First-principles data

IrAgTe4 (space group P2/m) (at 1 GPa) was studied in HSE06 (remark: without LO-TO splitting), where its ω_max(Γ) equals 194 cm-1. MoN2 (space group P6_3/mmc) was studied in r2SCAN (remark: without LO-TO splitting), where its ω_max(Γ) equals 1127 cm-1.